First-principles data

According to HSE06, Ba$_{3}$RuFe$_{2}$O$_{9}$ (space group P$\bar{3}$m1, #164) (remark: doubtful: it includes the strain energy of another functional's geometry) has a formation energy of -2.00 eV per atom.

Experimentally, CoNi3 (Fm-3m) has an ordered moment of 1.9 μB (for Co, neutron diffraction). According to LDA, CoNi$_{3}$ (space group Imm2, #44) has an electronic density of states near the Fermi level (within about 0.2 eV) of 1.439 states/eV per atom, a Fermi-surface average of v$_{F}$ of 2.123 10⁵ m/s, a DOS spin polarization near E$_{F}$ of -77.51 % and a maximum local spin moment of 1.635 Bohr magnetons.

At the rVV10 level, an atomically thin sheet of V$_{2}$Sn$_{2}$S$_{5}$Se$_{3}$ (space group Cm, #8) (2-layer slab) shows an E$_{vac}$ − E$_{F}$ of 5.80 eV.

At the MEAM (force field) level, a (0001)-oriented surface of VCo$_{3}$ (space group R$\bar{3}$m, #166) (8.0 Å slab) shows a surface formation energy of 2.13 J/m^2.

At the rVV10 level, a sheet of CaOBr (space group C2/m) (3 layers) shows an ionisation energy of 7.46 eV.

According to r2SCAN, Co8Pt (space group I4/mmm) has an a of 7.599 angstrom and a unit-cell edge length c of 3.562 angstrom.

According to r2SCAN, Pb$_{3}$Sn$_{2}$STe$_{4}$ (space group R3m, #160) (remark: doubtful) has a hole conductivity effective mass (directional harmonic mean) of 0.238 m₀.

At the PBEsol level, Sc3TiIr4 (space group P4/mmm) shows a B$_{0}$ of 188 GPa.

According to r2SCAN, the (100) surface of GdTe2 (space group P4/nmm) (6.6 Å film) (remark: doubtful: it includes the strain energy of another functional's geometry) has a surface formation energy of 0.66 J/m^2.

According to PBEsol, a (101)-oriented surface of Sc$_{5}$Si$_{3}$ (space group I4/mcm, #140) (11.9 Å slab) has an E$_{vac}$ − E$_{F}$ of 3.43 eV.

At the HSE06 level, YScTa$_{2}$Ir$_{4}$Sb$_{3}$P (space group Pm, #6) shows an average distance from Sb to its 4 nearest neighbors of 2.695 angstrom and an average distance from P to its 4 nearest neighbors of 2.700 angstrom.

According to PBEsol, As substituting for Al in hcp Al (space group P63/mmc) (1 in 36) has an electronic density of states near the Fermi level (within about 0.4 eV) of 0.424 states/eV per atom.

At the r2SCAN+rVV10 level, a neutral missing S atom (site 3 of 4) in WSTe (space group Cm, #8) (calculated in a cell of 24 atoms) shows an average outward movement of the atoms coordinating the defect site of -0.101 angstrom and a maximum host-atom displacement Δr$_{max}$ of 0.199 angstrom.

According to HSE06, In$_{2}$AlTe$_{4}$ (space group I$\bar{4}$2m, #121) has a computed VBM–CBM gap of 0.00 eV.

According to PBEsol, FeIr$_{3}$Ga$_{2}$ (space group P4/mmm, #123) has an a of 2.993 angstrom, a unit-cell edge length c of 9.046 angstrom, a mass density of 15.82 g/cc, an average nearest-neighbor distance of 2.587 angstrom and a shortest interatomic contact of 2.576 angstrom.

According to r2SCAN, a (101) thin film of TaRu$_{5}$Si$_{4}$ (approximately 9 Å thick, indexed in the unit cell of the ordered structure) has an E$_{vac}$ − E$_{F}$ of 4.63 eV.